Simulation summary

Ni2RhIr2 (space group C2/m) / r2SCAN+rVV10 / formation energy: 0.01 eV per atom
Rh₃B₂ (space group No. 167) / r2SCAN meta-GGA / formation energy: -0.33 eV per atom
SrLaTaVO6 (space group Pc) / r2SCAN+U / formation energy: -3.32 eV per atom
cobalt digermanide (CoGe₂) (space group No. 225) / r2SCAN meta-GGA / formation energy: -0.01 eV per atom
AlGeSi₃Te (space group No. 166) / r2SCAN+rVV10 / formation energy: -0.15 eV per atom
Pd5CuZn3 (space group P-31m) / r2SCAN meta-GGA / formation energy: -0.47 eV per atom
Ca₂(CO₃)F₂ (space group No. 60) / r2SCAN meta-GGA / formation energy: -3.10 eV per atom
Na₄Li₈Sn₃Sb (space group No. 186) / r2SCAN meta-GGA / formation energy: -0.42 eV per atom
CuMgV₂O₇ (space group No. 13) / r2SCAN+U / formation energy: -2.23 eV per atom
Ba3LaInP4 (space group P-43n) / HSE06 hybrid DFT / formation energy: -1.14 eV per atom
La₃Au₃As₄ (space group No. 220) / r2SCAN meta-GGA / formation energy: -1.06 eV per atom
Al(NH₃)Br₃ (space group No. 160) / rev-vdW-DF2 / formation energy: -0.84 eV per atom; vs lab value: Al(NH3)Br3 (phase not stated): formation enthalpy = -177.6 kcal/mol, or -0.9627 eV/atom (298 K)
YB (space group P63/mmc) / r2SCAN+rVV10 / formation energy: -0.43 eV per atom
BiScO4 (space group P2/c) / r2SCAN+rVV10 / formation energy: -2.21 eV per atom
Bi₂MnTiO₆ (space group No. 4) / r2SCAN meta-GGA / formation energy: -2.03 eV per atom
BaSr₃Zn₄Sn₁₉ (space group No. 161) / r2SCAN+rVV10 / formation energy: -0.25 eV per atom
Ca₃BiTe₂ (space group No. 164) / r2SCAN+rVV10 / formation energy: -1.52 eV per atom
GaSiCN (space group No. 24) / r2SCAN meta-GGA / formation energy: -0.49 eV per atom
InSbSe (space group No. 10) / r2SCAN+rVV10 / formation energy: -0.42 eV per atom
V₁₁SiO₂₄ (space group No. 2) / r2SCAN+U / formation energy: -2.49 eV per atom
Ti₂Co₂Ir₂BeZn (space group No. 166) / r2SCAN meta-GGA / formation energy: -0.55 eV per atom
antimony pentasulfide (Sb₂S₅) (space group No. 40) / r2SCAN+rVV10 / formation energy: -0.17 eV per atom
BaC₆ (space group No. 194) / r2SCAN meta-GGA / formation energy: -0.14 eV per atom
Ba₃Nd₂F₁₂ (space group No. 174) / DFT-LDA / formation energy: -4.20 eV per atom